* TiPd in P4/nmm, No. 129: PBEsol ρ 8.375 g/cc, average nearest-neighbor distance 2.595 Å, a 3.206 Å, c lattice constant 5.953 Å, ⟨d⟩ from the Pd site to its 12 NNs 2.838 Å
* Y3P2Bi in P-3m1, No. 164: r2SCAN ρ 5.844 g/cc, average nearest-neighbor distance 2.892 Å, a 4.120 Å, c lattice constant 20.78 Å, ⟨d⟩ from the P site to its 6 NNs 2.860 Å
* HfTa2SiC4 in P3m1, No. 156: r2SCAN ρ 9.469 g/cc, average nearest-neighbor distance 2.013 Å, a 3.358 Å, c lattice constant 11.07 Å, ⟨d⟩ from the Hf site to its 4 NNs 2.140 Å
* IrSn in Cmcm: r2SCAN ρ 13.25 g/cc, average nearest-neighbor distance 2.703 Å, a 3.996 Å, b lattice parameter 6.912 Å, c lattice constant 5.643 Å, shortest interatomic distance involving Ir 2.703 Å
* MoRhCo6 in P4/mmm, No. 123: PBEsol ρ 10.27 g/cc, average nearest-neighbor distance 2.505 Å, a 3.544 Å, c lattice constant 7.107 Å, ⟨d⟩ from the Rh site to its 12 NNs 2.512 Å
* HfTiGe2O8 in C2/m, No. 12: r2SCAN ρ 6.646 g/cc, average nearest-neighbor distance 1.922 Å, a 9.153 Å, b lattice parameter 5.948 Å, c lattice constant 4.587 Å, cell angle beta (conventional cell) 90.94 deg
* Hf4WC2N3 in I4mm, No. 107: PBEsol ρ 14.13 g/cc, average nearest-neighbor distance 2.212 Å, a 3.171 Å, c lattice constant 22.53 Å, ⟨d⟩ from the W site to its 6 NNs 2.240 Å
* TiBr2I2 in Cmmm, No. 65: r2SCAN+D3(BJ) ρ 4.752 g/cc, average nearest-neighbor distance 2.569 Å, a 8.479 Å, b lattice parameter 9.717 Å, c lattice constant 3.915 Å, ⟨d⟩ from the Ti site to its 6 NNs 2.672 Å
* Zr3HfSb2As2 in P-6m2: r2SCAN ρ 7.900 g/cc, average nearest-neighbor distance 2.747 Å, a 3.927 Å, c lattice constant 26.62 Å, ⟨d⟩ from the Hf site to its 6 NNs 2.796 Å
* ScMnS3 in Pnma, No. 62: r2SCAN ρ 3.604 g/cc, average nearest-neighbor distance 2.413 Å, a 6.639 Å, b lattice parameter 8.999 Å, c lattice constant 6.048 Å, average S-site bond length (first coordination sphere) 2.520 Å
* CaSn3 in Pm-3m, No. 221: r2SCAN ρ 6.171 g/cc, average nearest-neighbor distance 3.353 Å, a 4.742 Å, ⟨d⟩ from the Sn site to its 12 NNs 3.353 Å [measured: density = 6.01 g/cm³ (273 K), a = 4.73 Å (L1_2)]
* Pd2NiSiGe2 in P-4m2, No. 115: r2SCAN ρ 8.376 g/cc, average nearest-neighbor distance 2.502 Å, a 3.354 Å, c lattice constant 7.842 Å, ⟨d⟩ from the Si site to its 8 NNs 2.509 Å